First-principles data

| Formula | Method | Remark | Activation barrier from the adsorbed reactant [eV] |
|---|---|---|---|
| cleavage of CHCHCHCHC* into CCHCHCHC* and H* on the Al/Cu-terminated (101) surface of θ-phase CuAl2 | rev-vdW-DF2 | this method missed its lab check; the surface itself rearranges | 1.30 |